C4Si3Ti in P-4m2 | GFN1-xTB (tight binding) | compression modulus: 185 GPa